DFT results

Calculations on w-AlN with 2.08% As on the anion sublattice (no applied stress or strain, modeled with an Al48N47As cell) with r²SCAN (remark: the same calculation in r2SCAN+rVV10 missed its lab check) yield a kt2 (electromechanical coupling) of 6.5 %.

Calculations on wz-Zn0.67Mg0.33O with Sc and compensating vacancies on 8.33% and 4.17% of the cation lattice sites, respectively (stress-free, Zn26Mg16Sc4O48 SQS supercell, one configuration) with LDA (remark: not checked against measurements; functionals disagree widely) yield a kt2 (electromechanical coupling) of 30.2 %.

Calculations on beryllium- and zirconium-codoped wurtzite GaN, with 4.17% and 4.17% of cation sites occupied, respectively (stress-free, Ga44Be2Zr2N48 SQS supercell, one configuration) with PBEsol (remark: not checked against measurements) yield a kt2 (electromechanical coupling) of 1.8 %.